Q: What does r2SCAN+rVV10 give for Ba3NiGa (P-6m2)?
A: The crystal density is 4.44 g/cm^3 and the cohesive energy E_c is 3.08 eV per atom.

Q: What does PBEsol give for NdNiAl (P-62m, no. 189)?
A: The crystal density is 6.79 g/cm^3 and the total density of states (TDOS) at E_F is 0.75 per eV per atom.

Task: estimate the r2SCAN result for Rb2CaZnH6 (Fm-3m, no. 225).
Answer: crystal density 3.18 g/cm^3, E_hull (compound itself excluded from the hull) 157 meV per atom and cohesive energy E_c 2.18 eV per atom

Task: estimate the r2SCAN+rVV10 result for Ba3PbN (Pm-3m, no. 221).
Answer: crystal density 6.27 g/cm^3, E_hull (compound itself excluded from the hull) 57 meV per atom, cohesive energy E_c 3.63 eV per atom and total density of states (TDOS) at E_F 1.05 per eV per atom

Q: What does r2SCAN give for CoAs (Pnma)?
A: The crystal density is 8.42 g/cm^3, the E_hull (compound itself excluded from the hull) is 17 meV per atom, the cohesive energy E_c is 3.99 eV per atom and the total density of states (TDOS) at E_F is 0.35 per eV per atom.
Experiment gives it a density of 8.22 g/cm³ (300 K).

Q: What does PBEsol give for YPt2 (Fd-3m)?
A: The crystal density is 14.53 g/cm^3 and the total density of states (TDOS) at E_F is 0.51 per eV per atom.

Task: estimate the r2SCAN result for cubic perovskite strontium hafnate.
Answer: crystal density 7.47 g/cm^3, E_hull (compound itself excluded from the hull) 39 meV per atom and cohesive energy E_c 6.95 eV per atom
Measurements on SrHfO3 (orthorhombic perovskite, Pnma) find a density of 7.6 g/cm³.

Task: estimate the r2SCAN+rVV10 result for PbThTe3 (Pnma).
Answer: crystal density 8.13 g/cm^3, E_hull (compound itself excluded from the hull) 34 meV per atom and cohesive energy E_c 4.41 eV per atom

Task: estimate the r2SCAN result for ZnTh2N2 (I4/mmm, no. 139).
Answer: crystal density 8.71 g/cm^3, E_hull (compound itself excluded from the hull) 76 meV per atom, cohesive energy E_c 5.93 eV per atom and total density of states (TDOS) at E_F 0.26 per eV per atom

Task: estimate the PBE result for K2Ta3Se6 (P-62m, no. 189).
Answer: crystal density 6.70 g/cm^3, E_hull (compound itself excluded from the hull) -66 meV per atom, cohesive energy E_c 4.78 eV per atom and total density of states (TDOS) at E_F 0.39 per eV per atom

Task: estimate the r2SCAN result for K3RhCl6 (P21/c, no. 14).
Answer: crystal density 2.59 g/cm^3, E_hull (compound itself excluded from the hull) 23 meV per atom and cohesive energy E_c 3.28 eV per atom

Task: estimate the PBE result for CsNi5InSe2 (P4/mmm, no. 123).
Answer: crystal density 7.07 g/cm^3, E_hull (compound itself excluded from the hull) 54 meV per atom, cohesive energy E_c 3.93 eV per atom and total density of states (TDOS) at E_F 0.68 per eV per atom

Q: What does r2SCAN give for LuPt2Si2 (P4/nmm, no. 129)?
A: The crystal density is 12.32 g/cm^3, the E_hull (compound itself excluded from the hull) is -20 meV per atom, the cohesive energy E_c is 6.07 eV per atom and the total density of states (TDOS) at E_F is 0.44 per eV per atom.

Task: estimate the r2SCAN+rVV10 result for CsBaSrPt (P3m1, no. 156).
Answer: crystal density 4.33 g/cm^3, cohesive energy E_c 3.20 eV per atom and total density of states (TDOS) at E_F 0.582 per eV per atom

Q: What does r2SCAN give for AlMo6S8 (P1, no. 1)?
A: The crystal density is 5.20 g/cm^3, the E_hull (compound itself excluded from the hull) is 28 meV per atom, the cohesive energy E_c is 4.89 eV per atom and the total density of states (TDOS) at E_F is 0.51 per eV per atom.

Task: estimate the PBE result for Na2Ta3Se6 (P-62m, no. 189).
Answer: crystal density 7.14 g/cm^3, cohesive energy E_c 4.79 eV per atom and total density of states (TDOS) at E_F 0.34 per eV per atom

Q: What does r2SCAN give for HoHfN2 (P4/mmm, no. 123)?
A: The crystal density is 12.11 g/cm^3, the E_hull (compound itself excluded from the hull) is 91 meV per atom and the total density of states (TDOS) at E_F is 0.19 per eV per atom.

Q: What does r2SCAN+rVV10 give for thorium(IV) nitride (R-3m, no. 166)?
A: The crystal density is 10.60 g/cm^3, the E_hull (compound itself excluded from the hull) is -226 meV per atom and the cohesive energy E_c is 7.40 eV per atom.
As measured, it has a density of 10.5 g/cm³ (rhombohedral, theoretical density).

Q: What does r2SCAN give for cesium permanganate (F-43m, no. 216)?
A: The crystal density is 3.36 g/cm^3, the E_hull (compound itself excluded from the hull) is 40 meV per atom and the cohesive energy E_c is 4.10 eV per atom.
In the lab, CsMnO4 (orthorhombic, Pnma) shows a density of 3.579 g/cm³.

Task: estimate the r2SCAN+rVV10 result for NaCl·H2O (Pmma, no. 51).
Answer: crystal density 1.85 g/cm^3, E_hull (compound itself excluded from the hull) 14 meV per atom and cohesive energy E_c 3.48 eV per atom

Q: What does r2SCAN+rVV10 give for Tl3PaS4 (I-43m, no. 217)?
A: The crystal density is 7.17 g/cm^3, the E_hull (compound itself excluded from the hull) is 209 meV per atom and the cohesive energy E_c is 4.11 eV per atom.

Q: What does PBE give for BaAu2 (P6/mmm)?
A: The crystal density is 10.10 g/cm^3, the cohesive energy E_c is 3.42 eV per atom and the total density of states (TDOS) at E_F is 0.30 per eV per atom.

Q: What does r2SCAN+rVV10 give for beta-germanium nitride (P63/m, no. 176)?
A: The crystal density is 5.30 g/cm^3, the E_hull (compound itself excluded from the hull) is -199 meV per atom and the cohesive energy E_c is 4.71 eV per atom.
In the lab, Ge3N4 (phase not stated) shows a density of 5.25 g/cm³ (300 K).

Q: What does r2SCAN give for Mn4Cu3As4 (I-42m, no. 121)?
A: The crystal density is 6.78 g/cm^3, the cohesive energy E_c is 3.58 eV per atom and the total density of states (TDOS) at E_F is 0.166 per eV per atom.

Q: What does r2SCAN give for HfOs2 (P63/mmc, no. 194)?
A: The crystal density is 18.74 g/cm^3, the E_hull (compound itself excluded from the hull) is 87 meV per atom, the cohesive energy E_c is 7.96 eV per atom and the total density of states (TDOS) at E_F is 0.85 per eV per atom.

Q: What does r2SCAN give for orthorhombic YF3 (Pnma)?
A: The crystal density is 5.06 g/cm^3, the E_hull (compound itself excluded from the hull) is -1051 meV per atom and the cohesive energy E_c is 6.18 eV per atom.
In experiments on it, the density is 5.07 g/cm³ and the cohesive energy is 6.14 eV per atom (heats of formation).

Task: estimate the PBE result for SrPt2 (P6/mmm, no. 191).
Answer: crystal density 10.94 g/cm^3, E_hull (compound itself excluded from the hull) 90 meV per atom, cohesive energy E_c 4.99 eV per atom and total density of states (TDOS) at E_F 0.27 per eV per atom
Experimentally, SrPt2 (Cu2Mg type (C15), Fd-3m) has a density of 13.65 g/cm³.

Task: estimate the r2SCAN+U result for potassium permanganate (I-42m, no. 121).
Answer: crystal density 2.48 g/cm^3
Measurements on KMnO4 (orthorhombic, H0_2, Pnma) find a density of 2.703 g/cm³.

Task: estimate the r2SCAN result for Mn3ZnAl4 (P4/nmm, no. 129).
Answer: crystal density 4.96 g/cm^3, E_hull (compound itself excluded from the hull) 35 meV per atom, cohesive energy E_c 3.42 eV per atom and total density of states (TDOS) at E_F 0.38 per eV per atom

Task: estimate the r2SCAN+rVV10 result for NaLiPt2Al2 (P-3m1).
Answer: crystal density 8.81 g/cm^3, cohesive energy E_c 4.41 eV per atom and total density of states (TDOS) at E_F 0.295 per eV per atom

Q: What does r2SCAN give for KCu3Te2 (C2/m, no. 12)?
A: The crystal density is 5.74 g/cm^3, the E_hull (compound itself excluded from the hull) is 22 meV per atom and the cohesive energy E_c is 3.24 eV per atom.

Task: estimate the r2SCAN result for ε-Hf3N2.
Answer: crystal density 13.50 g/cm^3, E_hull (compound itself excluded from the hull) -28 meV per atom, cohesive energy E_c 7.34 eV per atom and total density of states (TDOS) at E_F 0.25 per eV per atom